PET-OMat-S (machine-learned potential) run on PuAu5 (P6/mmm) finished: single-crystal elastic constant C44 = 12.95 GPa, polycrystalline Poisson's ratio ν (Hill average) = 0.395, v_L (polycrystal) = 2.913 km/s, polycrystalline transverse sound velocity = 1.212 km/s, Debye temperature from elastic constants = 147.6 K
PET-MAD-S 1.6 (machine-learned potential) run on Zr6GeSb2 (P-62m), P-62m order with 42% unlike pairs finished: single-crystal elastic constant C44 = 57.29 GPa, highest Γ-point phonon frequency of the simulation cell = 272.0 1/cm, polycrystalline Poisson's ratio ν (Hill average) = 0.323, v_L (polycrystal) = 4.950 km/s, polycrystalline transverse sound velocity = 2.533 km/s, Debye temperature from elastic constants = 301.1 K